Calculated properties

Task: estimate the r2SCAN ΔSCF on r2SCAN+rVV10 geometries result for a C atom (bonded to F and 2 C, and to Ru of the surface; C-F 1.38 Å, C-C 1.47 to 1.50 Å, C-surface Ru 2.15 Å) of intact adsorbed hexafluorobutadiene on clean Ru(0001) (surface coverage 0.99 nm⁻²) (remark: not checked against measurements).
Answer: core-level C 1s binding-energy shift (relative to C bonded to 2 C and F in gaseous C4F6, after adding the adsorbate-free surface's work function) -3.63 eV, initial-state part of the C 1s shift (relative to C bonded to 2 C and F in gaseous C4F6, after adding the adsorbate-free surface's work function) -0.25 eV and final-state (screening) part of the C 1s shift (relative to C bonded to 2 C and F in gaseous C4F6, after adding the adsorbate-free surface's work function) -3.38 eV

Q: What does PBEsol ΔSCF on r2SCAN+rVV10 geometries give for a C atom (in C8H24N4Ta; bonded to 3 H and N; one of 8 alike) of the adsorbed product of the step O-H* + Ta(NMe2)5 → O-Ta(NMe2)4* + HNMe2 on hydroxylated α-Al₂O₃(0001) surface with 15.3 bridging OH groups per nm² (surface coverage 0.73 nm⁻²) (remark: not checked against measurements; the product may have lower forms)?
A: The core-level C 1s binding-energy shift (relative to C bonded to 3 H and N in gaseous Ta(NMe2)5) is -1.21 eV.

Task: estimate the HSE06 ΔSCF on r2SCAN+rVV10 geometries result for a C atom (in C6H19N3Sb; bonded to 3 H and N; C-N 1.48 Å; one of 2 alike) of reacted Sb(NMe2)3 (turned into C6H19N3Sb (with H from the slab, on O)) on (101) face of alpha-cristobalite SiO₂ carrying 4.9 hydroxyls per square nanometre as single silanols (surface coverage 0.61 nm⁻²) (remark: not checked against measurements; other products may be lower; less sure, as electrons probably drifted into a level that the hole pulls down).
Answer: core-level C 1s binding-energy shift (relative to C bonded to 3 H and N in gaseous Sb(NMe2)3) 0.76 eV

Task: estimate the RPBE ΔSCF on r2SCAN+rVV10 geometries result for a C atom (bonded to 3 H and N; one of 2 alike) of intact adsorbed 1,3-dimethylimidazol-2-ylidene on bare Cu(111) (coverage 1.14 per nm²) (remark: not checked against measurements; the hole is probably overscreened in this small cell).
Answer: core-level C 1s binding-energy shift (relative to C bonded to 3 H and N in gaseous IMe, after adding the adsorbate-free surface's work function) -0.85 eV

Q: What does PBEsol ΔSCF on r2SCAN+rVV10 geometries give for a C atom (bonded to 2 H, O and C) of intact adsorbed EtOH on hydroxylated m-HfO₂(-111) slab with 2.3 singly coordinated and 2.3 bridge-bonded OH groups per nm² of surface (surface coverage 0.76 nm⁻²) (remark: not checked against measurements)?
A: The core-level C 1s binding-energy shift (relative to C bonded to 2 H, O and C in gaseous EtOH) is -0.90 eV.

Task: estimate the PBEsol ΔSCF on r2SCAN+rVV10 geometries result for a C atom (in C10H24MoN3; bonded to 3 H and C; one of 6 alike) of the adsorbed product of the step N-H* + Mo(NtBu)2(NMe2)2 → N-Mo(NtBu)2(NMe2)* + HNMe2 on NH₂/NH-terminated β-Si₃N₄(0001) with 6.0 NH₂ nm⁻² and 6.0 NH nm⁻² (surface coverage 0.67 nm⁻²) (remark: not checked against measurements; the product may have lower forms).
Answer: core-level C 1s binding-energy shift (relative to C bonded to 3 H and C in gaseous Mo(NtBu)2(NMe2)2) -0.76 eV

Q: What does PBEsol ΔSCF on r2SCAN+rVV10 geometries give for a C atom (bonded to O and Ru) of intact adsorbed tricarbonyl(2,3-dimethylbutadiene)ruthenium on Mo(110)-(2×1)-O (θ = 1/2, 3-fold hollow sites) (surface coverage 0.89 nm⁻²) (remark: not checked against measurements; at best metastable, as a reacted form is lower)?
A: The chemical shift ΔE_b of the C 1s photoelectron line, aligned to vacuum by adding the pre-adsorption work function and referred to C attached to O and Ru in gas-phase Ru(dmbd)(CO)₃ is -1.31 eV.

Task: estimate the r2SCAN ΔSCF on r2SCAN+rVV10 geometries result for a C atom (in C2H4O2; bonded to 2 O and C, and to Ge of the surface) of reacted acetic acid (inserted into a surface Ge-Si bond) on Si0.5Ge0.5(100), with OH on each dimer's Si and H on its Ge, on alternate sides of the row (coverage 0.82 per nm²) (remark: not checked against measurements; one random arrangement of the alloy; other products may be lower).
Answer: C 1s CLS vs. the C site with 2 O and one C as bonded neighbors in gas-phase AcOH -3.49 eV, initial-state contribution to the C 1s core-level shift relative to C bonded to 2 O and C in gas-phase AcOH -0.21 eV and C 1s BE shift due to final-state effects (ref. C bound to 2 O and C in AcOH vapour) -3.28 eV

Q: What does PBEsol ΔSCF on r2SCAN+rVV10 geometries give for a C atom (bonded to O and Mo, and to O of the surface) of intact adsorbed Mo(CO)6 on clean m-ZrO₂(-111) (surface coverage 0.75 nm⁻²) (remark: not checked against measurements)?
A: The core-level C 1s binding-energy shift (relative to C bonded to O and Mo in gaseous hexacarbonylmolybdenum) is -1.41 eV.

Q: What does PBEsol ΔSCF on r2SCAN+rVV10 geometries give for a C atom (in C5H9N2, which has no bond to the surface; bonded to 3 H and N; one of 2 alike) of reacted 1,3-dimethylimidazol-2-ylidene (turned into C5H9N2 (with H from the slab, with no bond to the surface)) on 4H-SiC(0001), with one OH on each top Si atom (coverage 1.02 per nm²) (remark: not checked against measurements; an idealized termination; other products may be lower)?
A: The core-level C 1s binding-energy shift (relative to C bonded to 3 H and N in gaseous IMe) is 0.47 eV.

Task: estimate the PBEsol ΔSCF on r2SCAN+rVV10 geometries result for a C atom (in C4H10N; bonded to 2 H, N and C; one of 2 alike) of reacted SiH3(NEt2) (split into SiH3 (on Si) and C4H10N (on Si)) on Si(100)-p(2×2) (clean, buckled dimers) (surface coverage 0.85 nm⁻²) (remark: not checked against measurements; other products may be lower).
Answer: core-level C 1s binding-energy shift (relative to C bonded to 2 H, N and C in gaseous SiH3(NEt2)) -0.91 eV

Task: estimate the r2SCAN ΔSCF result for an As-site vacancy adjacent to a C-on-As substitution in zinc blende gallium arsenide (charge +2, atom: C with 4 Ga at 1.98 to 2.09 Å, part of the defect) (remark: such values missed their lab check; one k-point can split like atoms by about 0.3 eV).
Answer: C 1s core-level shift with respect to C_As in the -1 charge state 0.76 eV, C 1s BE shift due to initial-state effects, relative to the C-on-As defect at q = -1 0.76 eV and final-state screening term in ΔE_B(C 1s) relative to C_As(q = -1) 0.00 eV